{"compound": "ZrP2S6", "space_group": "P42/m", "method": "GGA-PBE", "V/N [Å^3/atom]": 25.3}
{"compound": "HeLiBr", "space_group": "P6₃mc", "method": "r²SCAN+rVV10", "ΔHf [eV atom⁻¹]": -1.07}
{"compound": "Cs₂MnVF₆", "space_group": "Pmma", "method": "r²SCAN+U", "mass density [g/cm3]": 4.30, "energy relative to competing phases [meV per atom]": 50}
{"compound": "BaThCl₆", "space_group": "P4₂/m", "method": "r²SCAN+rVV10", "V/N [Å^3/atom]": 35.5}
{"compound": "MgCdS₂", "space_group": "I4̄2d", "method": "r²SCANh", "magnetic moment [μB per atom]": 0.00}
{"compound": "Ti₃O₄F₃", "space_group": "Pmmm", "method": "r²SCAN+rVV10", "magnetic moment [μB per atom]": 0.09}
{"compound": "RbSc2SbS5", "space_group": "Fmmm", "method": "r²SCAN", "mass density [g/cm3]": 3.41, "energy relative to competing phases [meV per atom]": 51, "E_coh per atom [eV atom⁻¹]": 4.47}
{"compound": "K₂NiF₅", "space_group": "P4/mmm", "method": "r²SCAN", "remark": "the magnetic order is undecided", "maximum local magnetic moment [Bohr magnetons]": 0.80, "magnetic polarization J [T]": 0.00}
{"compound": "SrEu₂Cl₆", "space_group": "P6̄2m", "method": "r²SCAN", "maximum local magnetic moment [Bohr magnetons]": 6.88, "magnetic polarization J [T]": 0.72, "energy advantage of parallel spin alignment over the best alternative arrangement [meV per magnetic atom]": 1}
{"compound": "CoMn(TeO₃)₂", "space_group": "Pmc2₁", "method": "r²SCAN+U", "mass density [g/cm3]": 4.99}
{"compound": "CoOsS₄", "space_group": "P2₁/c", "method": "r²SCAN", "maximum local magnetic moment [Bohr magnetons]": 1.18, "magnetic polarization J [T]": 0.13, "unsigned degree of spin polarisation at EF [%]": 97, "energy advantage of parallel spin alignment over the best alternative arrangement [meV per magnetic atom]": 28}
{"compound": "Ag₃Ga", "space_group": "P6₃/mmc", "method": "r²SCAN", "ΔHf [eV atom⁻¹]": 0.01}